Q: What does HSE06 with spin-orbit coupling where it matters, at 300 K give for CuAlSeS (space group No. 24)?
A: The density-of-states mass of the holes in HSE06 is 1.24 mₑ.